Computed values

Calculations on Al2Fe7 (P-3m1) with r²SCAN yield a mean net atomic charge of Fe from Bader analysis of -0.41 e and a mean net atomic charge of Al from Bader analysis of 1.42 e. With r²SCAN, we obtain for In2Mg6N (P4/mmm) a mean net atomic charge of Mg from Bader analysis of 1.48 e, a mean net atomic charge of In from Bader analysis of -3.12 e and a mean net atomic charge of N from Bader analysis of -2.61 e. Calculations on Ni5RhTi2 (Pbam) with r²SCAN yield a mean net atomic charge of Ti from Bader analysis of 1.48 e, a mean net atomic charge of Ni from Bader analysis of -0.42 e and a mean net atomic charge of Rh from Bader analysis of -0.84 e. With r²SCAN+U, we obtain for Cl6KNaPu (P-31c) a mean net atomic charge of K from Bader analysis of 0.89 e, a mean net atomic charge of Na from Bader analysis of 0.89 e, a mean net atomic charge of Pu from Bader analysis of 2.32 e and a mean net atomic charge of Cl from Bader analysis of -0.68 e. Calculations on BiLa3O7 (Cmcm) with r²SCAN yield a mean net atomic charge of La from Bader analysis of 2.17 e, a mean net atomic charge of Bi from Bader analysis of 2.60 e and a mean net atomic charge of O from Bader analysis of -1.30 e. With r²SCAN, we obtain for Ca3N6Pu2Ta (C2/m) a mean net atomic charge of Ca from Bader analysis of 1.43 e, a mean net atomic charge of Pu from Bader analysis of 1.89 e, a mean net atomic charge of Ta from Bader analysis of 2.47 e and a mean net atomic charge of N from Bader analysis of -1.76 e. With r²SCAN, we obtain for CaLaNi4 (F-43m) a mean net atomic charge of Ca from Bader analysis of 1.24 e, a mean net atomic charge of La from Bader analysis of 1.14 e and a mean net atomic charge of Ni from Bader analysis of -0.59 e. Calculations on AgLa2NRu (P4/mmm) with r²SCAN yield a mean net atomic charge of La from Bader analysis of 1.49 e, a mean net atomic charge of Ru from Bader analysis of -0.40 e, a mean net atomic charge of Ag from Bader analysis of -1.09 e and a mean net atomic charge of N from Bader analysis of -1.48 e. Calculations on C8H8Cl4N4Pt (Cmce) with r²SCAN+rVV10 yield a mean net atomic charge of Pt from Bader analysis of 1.19 e, a mean net atomic charge of C from Bader analysis of 0.55 e, a mean net atomic charge of N from Bader analysis of -1.25 e, a mean net atomic charge of H from Bader analysis of 0.14 e and a mean net atomic charge of Cl from Bader analysis of -0.44 e. With r²SCAN, we obtain for hafnium phosphide (R3m) a mean net atomic charge of Hf from Bader analysis of 1.73 e and a mean net atomic charge of P from Bader analysis of -1.73 e. With r²SCAN, we obtain for BaReH9 (P63/mmc) a mean net atomic charge of Ba from Bader analysis of 1.60 e, a mean net atomic charge of Re from Bader analysis of 1.28 e and a mean net atomic charge of H from Bader analysis of -0.32 e. With r²SCAN, we obtain for YMgCu4 (F-43m) a mean net atomic charge of Y from Bader analysis of 1.56 e, a mean net atomic charge of Mg from Bader analysis of 1.51 e and a mean net atomic charge of Cu from Bader analysis of -0.77 e. Calculations on Sr2Au8Bi (C2/m) with r²SCAN yield a mean net atomic charge of Sr from Bader analysis of 1.45 e, a mean net atomic charge of Au from Bader analysis of -0.44 e and a mean net atomic charge of Bi from Bader analysis of 0.63 e. With r²SCAN, we obtain for LaMg2Si2 (I4/mmm) a mean net atomic charge of La from Bader analysis of 1.39 e, a mean net atomic charge of Mg from Bader analysis of 1.50 e and a mean net atomic charge of Si from Bader analysis of -2.20 e. Calculations on HfPt5Zn4 (P4/mmm) with r²SCAN yield a mean net atomic charge of Hf from Bader analysis of 1.81 e, a mean net atomic charge of Pt from Bader analysis of -0.89 e and a mean net atomic charge of Zn from Bader analysis of 0.66 e. Calculations on Hf4S8Sn (R-3m) with r²SCAN yield a mean net atomic charge of Hf from Bader analysis of 2.10 e, a mean net atomic charge of Sn from Bader analysis of 1.29 e and a mean net atomic charge of S from Bader analysis of -1.21 e. With r²SCAN+rVV10, we obtain for CsS4TlW (P21/m) a mean net atomic charge of Cs from Bader analysis of 0.84 e, a mean net atomic charge of Tl from Bader analysis of 0.68 e, a mean net atomic charge of W from Bader analysis of 1.82 e and a mean net atomic charge of S from Bader analysis of -0.83 e. With r²SCAN, we obtain for Nb2O12Y5 (C2/m) a mean net atomic charge of Y from Bader analysis of 2.25 e, a mean net atomic charge of Nb from Bader analysis of 2.63 e and a mean net atomic charge of O from Bader analysis of -1.38 e. Calculations on Cl9Fr3Sb2 (P-3m1) with r²SCAN+rVV10 yield a mean net atomic charge of Fr from Bader analysis of 0.89 e, a mean net atomic charge of Sb from Bader analysis of 1.67 e and a mean net atomic charge of Cl from Bader analysis of -0.67 e. Calculations on Ca3MgNi2 (C2/m) with r²SCAN+rVV10 yield a mean net atomic charge of Ca from Bader analysis of 1.02 e, a mean net atomic charge of Mg from Bader analysis of 0.92 e and a mean net atomic charge of Ni from Bader analysis of -1.99 e. With r²SCAN, we obtain for LaYAgZn (F-43m) a mean net atomic charge of La from Bader analysis of 1.25 e, a mean net atomic charge of Y from Bader analysis of 1.51 e, a mean net atomic charge of Ag from Bader analysis of -1.48 e and a mean net atomic charge of Zn from Bader analysis of -1.29 e. Calculations on Bi2Pt3Te2 (C2/m) with r²SCAN yield a mean net atomic charge of Pt from Bader analysis of -0.60 e, a mean net atomic charge of Bi from Bader analysis of 0.66 e and a mean net atomic charge of Te from Bader analysis of 0.23 e. Calculations on FeIr2Cu (C2/m) with r²SCAN yield a mean net atomic charge of Fe from Bader analysis of 0.74 e, a mean net atomic charge of Ir from Bader analysis of -0.47 e and a mean net atomic charge of Cu from Bader analysis of 0.20 e. Calculations on Mg5PPd6 (Cmmm) with r²SCAN yield a mean net atomic charge of Mg from Bader analysis of 1.59 e, a mean net atomic charge of Pd from Bader analysis of -1.26 e and a mean net atomic charge of P from Bader analysis of -0.37 e. With r²SCAN, we obtain for In11Ni6Y5 (Cmmm) a mean net atomic charge of Y from Bader analysis of 1.62 e, a mean net atomic charge of Ni from Bader analysis of -0.81 e and a mean net atomic charge of In from Bader analysis of -0.30 e. Calculations on Cd2Cl7Cs2Tl (I4/mmm) with r²SCAN+rVV10 yield a mean net atomic charge of Cs from Bader analysis of 0.87 e, a mean net atomic charge of Tl from Bader analysis of 0.82 e, a mean net atomic charge of Cd from Bader analysis of 1.23 e and a mean net atomic charge of Cl from Bader analysis of -0.72 e. Calculations on CoO6PtSr2 (P-1) with r²SCAN+U yield a mean net atomic charge of Sr from Bader analysis of 1.63 e, a mean net atomic charge of Co from Bader analysis of 1.75 e, a mean net atomic charge of Pt from Bader analysis of 1.80 e and a mean net atomic charge of O from Bader analysis of -1.14 e. With r²SCAN, we obtain for Ta2CrRu5B2 (P4/mbm) a mean net atomic charge of Ta from Bader analysis of 1.46 e, a mean net atomic charge of Cr from Bader analysis of 0.82 e, a mean net atomic charge of Ru from Bader analysis of -0.63 e and a mean net atomic charge of B from Bader analysis of -0.29 e. With r²SCAN, we obtain for Ni3Pt2Ti3 (Pmmm) a mean net atomic charge of Ti from Bader analysis of 1.39 e, a mean net atomic charge of Ni from Bader analysis of -0.39 e and a mean net atomic charge of Pt from Bader analysis of -1.50 e. With r²SCAN, we obtain for NiP8Ru3 (P2/m) a mean net atomic charge of Ni from Bader analysis of 0.25 e, a mean net atomic charge of Ru from Bader analysis of 0.18 e and a mean net atomic charge of P from Bader analysis of -0.10 e. With r²SCAN, we obtain for Sc2MgH2 (I4/mmm) a mean net atomic charge of Sc from Bader analysis of 1.33 e, a mean net atomic charge of Mg from Bader analysis of -0.75 e and a mean net atomic charge of H from Bader analysis of -0.96 e. With r²SCAN+rVV10, we obtain for BrI2In (P1) a mean net atomic charge of In from Bader analysis of 1.32 e, a mean net atomic charge of I from Bader analysis of -0.39 e and a mean net atomic charge of Br from Bader analysis of -0.54 e.